Simulation summary

When LuNbO₄ (lutetium niobate) in Cmcm is calculated with HSE06+BSE (remark: doubtful), the Eb (lowest direct exciton) is 1.088 eV, the excitation energy of the lowest-lying bright excitonic state is 4.867 eV and the refractive index at 589 nm including excitonic effects is 2.003. We ran HSE06+BSE on SrNb₂O₆ (strontium metaniobate) in C2/m and found that its Eb (lowest direct exciton) is 1.241 eV, its excitation energy of the lowest-lying bright excitonic state is 4.450 eV and its refractive index at 589 nm including excitonic effects is 2.054. When Rb3BiF6 in R3 is calculated with HSE06+BSE, the Eb (lowest direct exciton) is 2.081 eV, the excitation energy of the lowest-lying bright excitonic state is 4.198 eV and the refractive index at 589 nm including excitonic effects is 1.620. When MgGeP₂O₈ in C2/m (+2% [001] uniaxial strain) is calculated with HSE06+BSE, the Eb (lowest direct exciton) is 0.851 eV and the refractive index at 589 nm including excitonic effects is 1.778. When HgMoO₄ (mercury(II) molybdate) in C2/c (uniaxial strain ∥ [100]: +2.4%, transverse dimensions constant) is calculated with HSE06+BSE, the Eb (lowest direct exciton) is 0.616 eV and the refractive index at 589 nm including excitonic effects is 2.410. When MgCN₂ (magnesium cyanamide) in R-3m (-1% [0001] uniaxial strain) is calculated with G0W0+BSE, the Eb (lowest direct exciton) is 1.308 eV and the refractive index at 589 nm including excitonic effects is 1.828. When MgAl₂B₂O₇ in R32 is calculated with HSE06+BSE, the Eb (lowest direct exciton) is 1.146 eV, the excitation energy of the lowest-lying bright excitonic state is 5.388 eV and the refractive index at 589 nm including excitonic effects is 1.649. We ran HSE06+BSE on Ca₂MgB₂O₆ in C2/m and found that its Eb (lowest direct exciton) is 0.865 eV and its refractive index at 589 nm including excitonic effects is 1.846. Experiment gives KMgF3 (Pm-3m) a refractive index of 1.392 (at 589 nm). We ran HSE06+BSE on parascandolaite (potassium magnesium trifluoride) and found that its Eb (lowest direct exciton) is 1.588 eV, its excitation energy of the lowest-lying bright excitonic state is 8.392 eV and its refractive index at 589 nm including excitonic effects is 1.466. When CsLiGeF₆ in P312 is calculated with HSE06+BSE, the Eb (lowest direct exciton) is 2.983 eV, the excitation energy of the lowest-lying bright excitonic state is 6.475 eV and the refractive index at 589 nm including excitonic effects is 1.482. We ran HSE06+BSE on Na₂Li₂Cl₃Br in P4/mmm and found that its Eb (lowest direct exciton) is 0.762 eV, its excitation energy of the lowest-lying bright excitonic state is 5.799 eV and its refractive index at 589 nm including excitonic effects is 1.842. When K₄H₂ClBr in P2/m is calculated with HSE06+BSE, the Eb (lowest direct exciton) is 1.091 eV, the excitation energy of the lowest-lying bright excitonic state is 3.623 eV and the refractive index at 589 nm including excitonic effects is 1.877.